| compound | space group | theory | result |
|---|---|---|---|
| ordered Ga0.5In0.5S | R-3m, #166 | optB88-vdW | elastic constant C44 19.16 GPa; Poisson's ratio (Hill average) 0.336; longitudinal speed of sound in a polycrystal 4.109 km/s; transverse speed of sound in a polycrystal 2.042 km/s; elastic Debye temperature 245.1 K |
| Y2Ga | I4/mmm, #139 | optPBE-vdW | density of states within about 0.2 eV of the Fermi level 0.931 states/eV per atom; mean Fermi velocity 2.624 10⁵ m/s |